Calculated properties

| formula | case | theory | remark | result |
|---|---|---|---|---|
| one C atom on free-standing graphene with a V_6 pore formed by removing one hexagonal ring | at its landing site | RPBE-D3(0) on r2SCAN+rVV10 geometries | - | total magnetic moment 1.99 μB; largest absolute site moment pointing against the main moment, in its PAW sphere 0.51 μB; max. local moment magnitude (PAW sphere) 0.73 μB |
| Si dangling bond (backed by three C) with N in place of the Si near the interface of SiO2 on the polar faces of 4H-SiC (model 2) | in the 4H-SiC, 0.8 Å away from interface 1 with SiO2, Si face (0001) | HSE06 | one site in one model | total spin moment in charge state 0 0.00 μB; nearest-neighbor distance of the N atom, to C, charge state 0 1.562 angstrom; IAO atomic charge of N for the defect in charge state 0 -0.25 e |
| Si vacancy with added H near the interface of HfO2/SiO2 on Si(001) | depth 3.0 Å in the Si, upper (001) face against SiO2, interface 1 | HSE06 | one site in one model | total spin moment in charge state +1 0.00 μB; nearest-neighbor distance of the H atom, to Si, charge state +1 1.487 angstrom; IAO atomic charge of H for the defect in charge state +1 -0.09 e |
| interstitial H near the interface of orthorhombic HfO2(100) on amorphous SiO2 | 1.0 Å into the amorphous SiO2 from interface 2, bonded to 1 O at charge +1, bonded to 1 Hf + 1 Si at charge -1 | HSE06 | one site in one model | total spin moment in charge state +1 0.00 μB; nearest-neighbor distance of the H atom, to O, charge state +1 0.964 angstrom; IAO atomic charge of H for the defect in charge state +1 0.40 e |
| F on N's site with added H near the interface of Si3N4 on the polar faces of GaN | 3.2 Å inside GaN from interface 1, Si3N4/GaN on the (0001) Ga face | HSE06 | one site in one model; its depth differs with its charge | total spin moment in charge state +2 1 μB; maximum Hirshfeld spin moment on a single atom (Ga), charge state +2 0.36 μB |
| Ga_Si near the SiO2/GaN polar-face interfaces | a-SiO2/GaN(000-1) N-face, interface 2, 1.3 Å into the a-SiO2, site bonded to 1 N and 3 O | HSE06 | one site in one model | total spin moment in charge state +1 0.00 μB; nearest-neighbor distance of the Ga atom, to O, charge state +1 1.747 angstrom; IAO atomic charge of Ga for the defect in charge state +1 1.11 e |